## 4H-SiC(112̄0) with an overlayer of SiO₂, Si atom (bonded to 2 O at 1.64 Å, 1 C at 2.01 Å and 1 Si at 2.48 Å; 1.6 Å from the defect's centre; 1.3 Å into the amorphous SiO2 from the interface) at an O vacancy (charge 0; 1.7 Å into the amorphous SiO2 from the interface) in a stack
HSE06 ΔSCF results
remark: atoms' shifts narrowly missed their lab check; one small model of the interface; the frozen core made Si's shifts 12% too large in test molecules; includes this model's interface dipole
Si 2p XPS peak shift toward higher binding energy relative to the mean line inside defect-free 4H-SiC: 1.17 eV

## non-crystalline SiO₂ layer over a non-crystalline InGaZnO₄ underlayer, Si atom (bonded to 3 O at 1.62 to 1.65 Å and 1 Si at 2.39 Å; 1.3 Å from the defect's centre; 3.8 Å into the amorphous SiO2 from the interface) at an O vacancy (charge 0; 3.2 Å into the amorphous SiO2 from the interface) in a stack
r²SCAN ΔSCF on HSE06 geometries results
remark: atoms' shifts narrowly missed their lab check; one small model of the interface; the frozen core made Si's shifts 12% too large in test molecules
Si 2p BE shift vs. the same atom without the defect: -0.74 eV